orthorhombic SnPd was studied in PBE, where its ΔEf equals -0.52 eV/atom.

Within PET-OMAD-S (machine-learned potential), cadmium thiogallate (Ga2CdS4) is found to have a ΔEf of -0.71 eV/atom.

vanadium cobalt silicide (VCoSi) (F-43m, no. 216) was studied in PBEsol (remark: doubtful: it includes the strain energy of another functional's geometry), where its ΔEf equals -0.59 eV/atom.

tetragonal Fe2As (P4/nmm, no. 129) was studied in LDA (remark: doubtful: it includes the strain energy of another functional's geometry), where its ΔEf equals -0.05 eV/atom.

tin magnesium titanium telluride (SnMgTiTe4) (R3m, no. 160) was studied in r2SCAN (remark: doubtful: it includes the strain energy of another functional's geometry), where its ΔEf equals -0.56 eV/atom.

Within PBEsol, HfTa2Si6 (C222) is found to have a ΔEf of -0.60 eV/atom.

intermetallic IrNiGaBi (Pmn2_1, no. 31) was studied in LDA (remark: doubtful: it includes the strain energy of another functional's geometry), where its ΔEf equals -0.08 eV/atom.

L12 AuAg3 was studied in r2SCAN (remark: doubtful: it includes the strain energy of another functional's geometry), where its ΔEf equals -0.06 eV/atom.

Within PBE, ZrNb3B8 (P6/mmm) is found to have a ΔEf of -0.80 eV/atom.

Within PBE, intermetallic Fe2Pt8Co5Ni (I-42m, no. 121) is found to have a ΔEf of -0.08 eV/atom.

Within rev-vdW-DF2, a sheet of PtTe (R-3m) (1 layer) is found to have a ΔEf of -0.17 eV/atom.

spodumene (AlLiSi2O6) was studied in PBEsol+D3 (remark: doubtful: it includes the strain energy of another functional's geometry), where its ΔEf equals -2.85 eV/atom. Experimentally, it has a formation enthalpy of -730.1 kcal/mol (α spodumene, 298 K).